Calculated properties

Na3In2(PO4)3(010) (space group C2/c), terminated by half a layer of Na2O4, with Na beneath by r2SCAN => surface energy 0.9 J/m2
PbPo (space group Fm-3m), (111) surface, ending in half a plane of Pb over Po by r2SCAN+rVV10 => surface energy 0.4 J/m2